Calculated properties

PdSe2 (space group Pbca, orthorhombic), Mn substitutional on Pd, 1/8 substitution; DFT-HSE06; computed E_LUMO − E_HOMO 0.000 eV
stannite Cu2ZnSnS4, Bi substitutional on S, 1/16 substitution; DFT-r2SCAN; computed E_LUMO − E_HOMO 0.000 eV
GeSi5 (space group R3, rhombohedral), neutral vacancy on the Ge sublattice (site 2 of 2), 48-atom supercell; DFT-HSE06; computed E_LUMO − E_HOMO 0.000 eV
HfGe4SiN8 (space group R3m, rhombohedral), neutral vacancy on the N sublattice (next to 4 Ge), 28-atom supercell; mTASK; computed E_LUMO − E_HOMO 0.000 eV
ordered Sc0.625In0.375N (space group P4mm, tetragonal); DFT-PBEsol; computed E_LUMO − E_HOMO 0.107 eV
SnGeSeTe (space group P3m1, trigonal), neutral vacancy on the Te sublattice (site 1 of 3), 48-atom supercell; DFT-HSE06; computed E_LUMO − E_HOMO 0.136 eV
Hg2Zn2Se3Te (space group R3m, rhombohedral), neutral vacancy on the Zn sublattice (site 1 of 2), 32-atom supercell; DFT-PBEsol; computed E_LUMO − E_HOMO 0.000 eV
CdO (space group I4/m, tetragonal), neutral vacancy on the Cd sublattice, 24-atom supercell; DFT-HSE06; computed E_LUMO − E_HOMO 0.246 eV; total spin moment ms of the cell 2 μ_B; largest atomic spin magnetic moment 0.836 μ_B
Rb2MgMnF6 (space group P4/mmm, tetragonal), neutral Mn self-interstitial, 30-atom supercell; DFT-HSE06 (remark: not the ground state); computed E_LUMO − E_HOMO 1.411 eV; total spin moment ms of the cell 18 μ_B; largest atomic spin magnetic moment 4.447 μ_B
NbOBrI2 (space group C2, monoclinic), neutral vacancy on the Br sublattice, 30-atom supercell; PBE0; computed E_LUMO − E_HOMO 1.117 eV; total spin moment ms of the cell 1 μ_B
InGeS3, Cd substitutional on In in a sheet, 1/8 substitution; TM; computed E_LUMO − E_HOMO 0.000 eV
MgCdZn2O4 (space group Cmmm, orthorhombic), N substitutional on O (next to 2 Cd, 2 Mg and 2 Zn), 1/16 substitution; PBE0; computed E_LUMO − E_HOMO 1.987 eV; total spin moment ms of the cell 1 μ_B; largest atomic spin magnetic moment 0.642 μ_B